Simulation summary

At the r2SCAN+rVV10 level, YIn2SbTe6 (space group Pm) shows an Y-site bond length averaged over the 6 nearest neighbours of 3.084 Å.
At the DFT-r2SCAN level, YNbO4 (space group No. 13) shows an Y-site bond length averaged over the 6 nearest neighbours of 2.333 Å.
According to DFT-r2SCAN, YAlSi2O7 (space group C2) has an Y-site bond length averaged over the 6 nearest neighbours of 2.298 Å.
At the DFT-PBEsol level, Li2YRhO4 (space group No. 10) shows an Y-site bond length averaged over the 6 nearest neighbours of 2.229 Å.
At the DFT-r2SCAN level, Y6N3S2O (space group C2/m) shows an Y-site bond length averaged over the 6 nearest neighbours of 2.558 Å.
According to DFT-PBEsol, YAsS2 (space group No. 8) has an Y-site bond length averaged over the 6 nearest neighbours of 2.708 Å.
According to DFT-r2SCAN, Sc2InYN4 (space group No. 12) has an Y-site bond length averaged over the 6 nearest neighbours of 2.378 Å.
According to DFT-PBEsol, Y2La2ON3 (space group Pm) has an Y-site bond length averaged over the 6 nearest neighbours of 2.440 Å.
At the DFT-r2SCAN level, YAgS2 (space group No. 5) shows an Y-site bond length averaged over the 6 nearest neighbours of 2.749 Å.
At the DFT-r2SCAN level, Y2SSe2 (space group No. 12) shows an Y-site bond length averaged over the 6 nearest neighbours of 2.829 Å.
According to DFT-r2SCAN, ScYN2 (space group No. 10) has an Y-site bond length averaged over the 6 nearest neighbours of 2.393 Å.